Relaxed structures from a DFT study of the aqueous cleavage of the Si-O bond of Si(OH)2F-OSiH3 (a cluster model of SiO2) by H3PO4; no further explicit waters

They can include metastable forms and fragments. Learned potentials proposed many of the starting structures.

The reactants' complex (1 F, 8 H, 7 O, 1 P and 2 Si atoms, singlet), relaxed in B3LYP-D4 in a continuum of water:
19
pbc="F F F"
O -0.177 -0.065 2.104
Si 1.089 -0.971 1.576
O 2.194 0.024 0.96
F 1.775 -1.695 2.827
O 0.586 -2.129 0.583
Si -0.302 -2.615 -0.728
O -0.638 3.321 -1.489
P -0.402 1.903 -0.841
O 0.979 1.383 -0.98
O -0.909 2.052 0.632
O -1.507 1.009 -1.525
H -0.979 -0.501 2.435
H 1.875 0.592 0.208
H 0.242 -1.978 -1.949
H -0.189 -4.086 -0.819
H -1.715 -2.217 -0.533
H 0.039 3.992 -1.285
H -0.672 1.295 1.242
H -1.29 0.684 -2.418

The products' complex (1 F, 8 H, 7 O, 1 P and 2 Si atoms, singlet), relaxed in B3LYP-D4 in a continuum of water:
19
pbc="F F F"
O -1.332 1.225 -0.892
Si -1.216 1.818 0.596
O -2.517 2.658 1.039
F -0.012 2.865 0.707
O 0.063 -1.05 -1.572
Si 1.642 -0.915 -2.165
O -0.139 -1.068 3.411
P 0.005 -0.614 2.022
O -0.891 0.635 1.69
O -0.377 -1.751 1.009
O 1.431 -0.063 1.603
H -0.837 0.419 -1.176
H -3.404 2.271 0.981
H 1.59 -0.755 -3.635
H 2.19 0.284 -1.503
H 2.412 -2.124 -1.8
H -0.56 -1.599 -2.08
H -0.217 -1.55 0.045
H 2.171 -0.686 1.72

An intermediate (1 F, 8 H, 7 O, 1 P and 2 Si atoms, singlet), relaxed in B3LYP-D4 in a continuum of water:
19
pbc="F F F"
O 0.347 -1.932 -0.352
Si -0.851 -1.139 0.517
O -0.703 -0.933 2.154
F -1.802 -2.524 0.639
O -1.981 -0.293 -0.322
Si -2.123 1.177 -1.055
O 2.564 1.214 1.311
P 1.725 0.748 0.077
O 2.414 -0.474 -0.597
O 1.885 2.02 -0.814
O 0.293 0.42 0.388
H 0.205 -2.877 -0.511
H -1.187 -1.594 2.671
H -1.053 1.384 -2.06
H -3.438 1.183 -1.738
H -2.087 2.276 -0.061
H 2.652 0.566 2.035
H 1.746 -1.243 -0.627
H 1.393 2.021 -1.655

An intermediate (1 F, 8 H, 7 O, 1 P and 2 Si atoms, singlet), relaxed in B3LYP-D4 in a continuum of water:
19
pbc="F F F"
O 1.327 0.108 -1.964
Si 0.695 0.984 -0.731
O 1.583 1.642 0.484
F 0.519 2.362 -1.625
O 0.907 -0.689 0.424
Si 1.982 -0.919 1.714
O -2.707 -0.465 -1.799
P -2.041 -0.293 -0.381
O -0.959 0.817 -0.473
O -1.506 -1.604 0.062
O -3.091 0.39 0.573
H 1.592 -0.801 -1.762
H 1.837 2.571 0.37
H 1.861 -2.351 2.067
H 3.338 -0.609 1.226
H 1.606 -0.078 2.868
H -3.132 0.328 -2.176
H -3.901 -0.124 0.744
H 0.091 -1.27 0.376
